Calculations on the recoil ejection of Cu from the surface of initially clean Cu(111) surface with H at a coverage of 1.5 × 10¹⁴ cm⁻² (kick along the outward normal to the Cu atom, which has 9 Cu-Cu and 1 Cu-H bonds to the surface and lies 0.96 Å below the highest atom, 0.66 nm² cell at 0 K, one trajectory after a recoil of 4.851 eV, the departing fragment being the kicked atoms with any ligands that hung on them, less any that have broken away) with r²SCAN molecular dynamics yield a surface-normal kinetic energy of the escaping fragment at 145.99 fs of 0.47 eV and a surface-normal kinetic energy of the escaping fragment at 192.19 fs of 0.29 eV.
With r²SCAN, we obtain for the Sr_Zr–V_O pair in m-ZrO2 (O site (3 × Zr, 2.05–2.16 Å), q = -2) (remark: such values missed their lab check) an initial-state O 1s core-level binding energy shift relative to the pristine crystal for an atom 2.4 Å from the defect center of -0.76 eV, an initial-state O 1s core-level binding energy shift relative to the pristine crystal for an atom 2.5 Å from the defect center of -0.93 eV, an initial-state O 1s BE shift vs. pristine bulk (one atom at 2.7 Å from the defect center, lower-valued of 2 distinct environments there) of -0.70 eV, an initial-state chemical shift of the oxygen 1s binding energy, referenced to the perfect lattice, for the atom with the higher value of 2 distinct kinds lying 2.7 Å from the centre of the defect of -0.58 eV, an initial-state O 1s core-level binding energy shift relative to the pristine crystal for an atom 2.8 Å from the defect center of -0.13 eV and an initial-state O 1s core-level shift (CLS) in binding energy vs. pristine bulk, mean over 2 atoms 3.1 Å from the defect centre of -0.20 eV.
With r²SCAN on r²SCAN+rVV10 geometries, we obtain for a C atom (in C3H5O2; bonded to 2 H and 2 C) of reacted EtCOOH (split into C3H5O2 (on Hf) and H (on O)) on bare monoclinic HfO2(-111) (coverage 0.76 per nm²) (remark: other products may be lower) a ground-state q_Bader(C) of 0.02 e, a final-state Bader charge of C, including the core-hole charge of -1.08 e and a number of electrons gained by the adsorbate on core-hole formation from Bader analysis, which overestimates the charge transfer of 0.14.
With HSE, we obtain for an Y_Zr center in HfZrO4 (Pc) (spin magnetic moments of 2 and 1 μB in charge states +1 and 0, respectively) (remark: the same atoms are lower as another defect) a total mass-weighted distortion ΔQ (+1/0) of 2.82 amu^½ Å and a peak atomic displacement for the +1/0 charge-state pair of 0.18 angstrom.
With LAK on r²SCAN geometries, we obtain for an O atom (bonded to 2 In, 1 Ga and 1 Zn; 3.36 Å from the defect) at interstitial H (charge +1; as a hydroxyl; nearest metals Ga at 2.4 Å, Zn at 2.4 Å, Ga at 2.9 Å, Zn at 3.0 Å and In at 3.3 Å) in a-In–Ga–Zn–O with cation ratio In:Ga:Zn = 2:1:2 (remark: such values missed their lab check; a learned potential made the glass) a ¹⁷O QCC (C_Q) of -2.42 MHz.
Calculations on a W atom (in Cl4W; bonded to 4 Cl, and to O and 2 Ru of the surface) of reacted WCl6 (split into Cl4W (on O and Ru) and 2 × Cl (on Ru)) on 0.25 ML O(hcp)/Ru(0001)-(2×2) (at a coverage of 0.99/nm²) with r²SCAN ΔSCF on r²SCAN+rVV10 geometries (remark: not checked against measurements; other products may be lower; less sure for a transition metal in a compound) yield a work-function-corrected W 4f7/2 binding energy shift vs. W with 6 bonded Cl neighbours in WCl6 vapour (Φ of the adsorbate-free surface added) of -5.08 eV, an initial-state W 4f7/2 binding energy shift (vs. W bound to 6 Cl in gaseous WCl6, work function of the adsorbate-free surface added) of -2.31 eV and a final-state (FS) term of the W 4f7/2 CLS (ref. W bound to 6 Cl in WCl6 gas, adsorbate-free surface WF added) of -2.77 eV.
With r²SCAN, we obtain for an O atom (bonded to 1 In and 2 Ga; 2.77 Å from the defect) at an O vacancy holding one H (charge -1; as H on metal; the missing O was bonded to 3 Ga; nearest metals Ga at 1.8 Å, Ga at 1.8 Å, Ga at 2.0 Å, Ga at 3.3 Å and Ga at 3.6 Å) in amorphous In-Ga mixed oxide with a molar In-to-Ga ratio of 1:5 (remark: such values missed their lab check; a learned potential made the glass; metals trap two of the electrons, and in HSE06 such forms are almost never as stable as charge +1) a ¹⁷O QCC (C_Q) of 6.28 MHz and an electric-field-gradient (EFG) asymmetry η of 0.70.
Calculations on the 13 non-hydroxyl O atoms (those within 4 Å of the defect) at interstitial H (charge +1; as a hydroxyl; nearest metals Ga at 2.2 Å, Ga at 2.4 Å, Ga at 2.6 Å, Ga at 3.1 Å and Zn at 3.3 Å) in amorphous Ga-Zn mixed oxide with a molar Ga-to-Zn ratio of 2:1 with r²SCAN (remark: not checked against measurements; a learned potential made the glass; without the cell's charged background, about 0.2 eV higher per unit of positive charge) yield a mean initial-state O 1s core-level shift (CLS) in binding energy vs. the same atoms without the defect of -0.05 eV.
With r²SCAN+rVV10, we obtain for α-PbO2-type TiO2 with 4 V for Ti and 1 Ti vacancy in 16 formula units (lowest-energy config. found, stress σ = 0, s.g. C2) (remark: not checked against measurements; the α-PbO2-type cell's phonons weren't tested) a smallest lattice constant of 4.506 angstrom, a second-largest lattice parameter of 4.877 angstrom, a maximum lattice parameter of 5.498 angstrom, a volume per formula unit of 30.20 Å^3 and a maximum atomic displacement from ideal positions of 0.24 angstrom.
Calculations on an O atom (bonded to 1 H at 0.97 Å, 1 Si at 1.73 Å and 1 Al at 1.93 Å; bonded to the added H; 0.8 Å into the amorphous Al2O3 from the interface at the Si face (0001) of 4H-SiC) at interstitial H (charge +1; 1.2 Å into the amorphous Al2O3 from the interface at the Si face (0001) of 4H-SiC) in a stack of Al2O3 on 4H-SiC(0001) with r²SCAN ΔSCF on HSE06 geometries (remark: atoms' shifts narrowly missed their lab check; one small model of the interface) yield an O 1s CLS vs. mean BE inside defect-free a-Al2O3 of 1.82 eV.
Calculations on a surface Co atom (bonded to 9 Co, and to Hf of the adsorbate; 0.2 Å below the adsorbate-free surface's top heavy atom) beside intact adsorbed HfI4 on bare Co(0001) (coverage 1.19 per nm²) with r²SCAN ΔSCF on r²SCAN+rVV10 geometries (remark: its lab check passed, but had no case like this; about the mean of a spin-split line) yield a Co 2p3/2 CLS relative to the substrate component of 0.11 eV, an initial-state contribution to the Co 2p3/2 core-level shift relative to the substrate peak of -0.02 eV and a relaxation contribution to the Co 2p3/2 chemical shift with respect to the substrate peak of 0.13 eV.
Calculations on the gas-phase dissociative ionization e⁻ + V(NMe2) → V + NMe2⁺ (rearranged) + 2 e⁻ with CCSD(T)//ωB97X-D3(BJ) (remark: not checked against measurements; a ground state's spin is unsure) yield a thermochemical onset at 0 K of 8.72 eV.
Calculations on a Li_Ga center in ZnInGaO4 (R3m) (ordered host, defect in charge state -2) with PBEsol (partly with r²SCAN force constants) + T-matrix (remark: not checked against measurements; the defect's scattering is probably a little low; a charged defect's resonance can depend on the cell's size; the real, disordered material conducts heat much less well) yield a lowest-lying phonon scattering resonance frequency, phase-shift derived, sharp or broad of 2.2 THz.
With r²SCAN, we obtain for an extra Mg atom in amorphous W64B20N16 (relaxed from the largest voids, mean over sites) (remark: this method missed its lab check; a learned potential made the glass; a lower path may be missing; the glass settled further at some sites; single hops understate the barrier to diffusion) a minimum migration energy for one hop of 2.29 eV and a saddle-point energy of the lowest-barrier hop relative to bulk Mg of 2.99 eV.
With HSE, we obtain for Cr on Sn's site in rutile SnO2 (P42/mnm) (charge 0, spin 1, about D2h symmetry, nucleus: O with 1 Cr at 1.93 Å and 2 Sn at 2.11 Å, 1.93 Å from the atom with the most spin, mean of 2 alike) an isotropic hyperfine parameter a for ¹⁷O of 5.27 MHz, a ¹⁷O dipolar hyperfine coupling T (A∥ = a_iso + 2T) of 3.05 MHz, a ¹⁷O quadrupole coupling constant of 4.82 MHz, an EFG asymmetry (V_xx − V_yy)/V_zz of 0.34, a Voronoi atomic spin population ρ of -0.045 electrons and a s-projected spin magnetization within the atom's PAW sphere of -0.002 electrons.
Calculations on the reaction RuOF4(g) + SiH2Cl2(g) → RuO(SiHCl2)F3(g) + HF(g) with ωB97M-V//ωB97X-D3(BJ) (remark: not checked against measurements) yield a Δ‡H at 298 K (singlet PES, referenced to separated reactants) of 132.6 kJ mol⁻¹.
Calculations on a Ga atom (bonded to 5 O at 1.83 to 2.08 Å) in a-In–Ga–Zn–O with cation ratio In:Ga:Zn = 2:3:1 (no defects, quench #6) with LAK on r²SCAN geometries (remark: such values missed their lab check; a learned potential made the glass) yield a ⁷¹Ga quadrupole coupling constant (C_Q) of -26.5 MHz.
Calculations on the protolytic elimination of HF from GaF2I + HI to form GaFI2 in the gas phase with r²SCAN-D4//ωB97X-D3(BJ) (remark: the same calculation in ωB97M-V missed its lab check on activation energies) yield a Δ‡H at 298 K (singlet PES, referenced to separated reactants) of -32.2 kJ mol⁻¹.
With PBE0-D3(BJ)/SMD//B3LYP-D4, we obtain for acid hydrolysis of the Si–O bond in the low-k organosilicate cluster model Si(CH3)F2-OSiH3 by aqueous H3O⁺ (3 extra explicit H2O, [etchant] = 1 M, associative alternative to the lowest pathway found) (remark: this method missed its lab check; probably too high, as the hydronium must stay beside the bond) a ΔG‡ at 25 °C (maximum rise in G from the reactants or any prior minimum) of 95.9 kJ mol⁻¹.
With r²SCAN on r²SCAN+rVV10 geometries, we obtain for a surface Al atom (bonded to 3 N, and to Xe of the adsorbate; 0.1 Å below the adsorbate-free surface's top heavy atom) beside reacted XeF2 (split into Xe (on Al) and 2 × F (on Al)) on clean (10-10) surface of AlN (at a coverage of 1.08/nm²) (remark: other products may be lower) a ground-state q_Bader(Al) of 2.36 e and a final-state Bader charge of Al, including the core-hole charge of 2.52 e.
With RPBE at r²SCAN's lattice, we obtain for the Ga_Si–C_i pair in 4H-SiC (P63mc) (4H polytype, charge 0, Cs symmetry, local vibrational mode: the only one, mainly a stretch of C-C) a vibrational frequency in the harmonic approximation of 1754 1/cm.
Calculations on the reaction RuF5(g) + Si2Cl6(g) → Ru(SiCl3)F4(g) + SiCl3F(g) with ωB97X-D3(BJ) (remark: a species has a lower, rearranged form) yield a Ru–Si internuclear separation for the new bond in the first-listed product of 2.44 angstrom, a BO_Mayer(Ru–Si) of the new bond in product 1 of 0.81 and a Hirshfeld charge q(Ru) in the first product of 0.74 e.
Calculations on the ligand transfer F* + Al(C2H5)3 → C2H5* + AlF(C2H5)2, which hands C2H5 to a top In atom (originally bonded to 3 O and 3 F) on fluorinated (111) surface of cubic bixbyite In2O3, 3.4 F atoms/nm² (1.78 nm² surface cell) with HSE06-D3(BJ)//r²SCAN+rVV10 (remark: not checked against measurements) yield a reaction energy from the separated reactants to the separated products of -0.30 eV, a ΔE_rxn (separated reactants → adsorbed products, before desorption) of -2.88 eV and a desorption energy (E_des) of the gas-phase product of 2.58 eV.
With r²SCAN+rVV10, we obtain for the reaction Mg-O + NH3 → Mg-NH2 + H-O of one molecule with one Mg-O bond in glassy MgSiO3 (representative Mg–O bond of 2.19 Å, attacked Mg 6-coordinated by O, leaving O bonded to 1 Si and 3 Mg at 90°, 90° and 99° to the bond, transition state) (remark: a learned potential made the glass; other bonds change too; leaves out any barrier to the bond's final parting; a higher saddle may lie on the way) a Bader charge on the attacked Mg atom of 1.69 e, a Bader charge on the leaving O atom of -1.57 e, a Bader charge q of the N from the incoming molecule of -1.50 e and an atoms-in-molecules (AIM) net charge of the transferred hydrogen of 0.63 e.